Computed values

Q: What does DFT (PBEsol) give for LaAu (Cmcm, No. 63) (+0.5% biaxial strain in the (001) plane)?
A: The electronic DOS in a window of about ±0.2 eV centered on the Fermi energy is 0.734 states/eV per atom, the average vF is 4.374 10⁵ m/s, the energy relative to the unstrained structure is 0.324 meV/atom and the mean in-plane normal stress in the tension-positive convention is 0.371 GPa.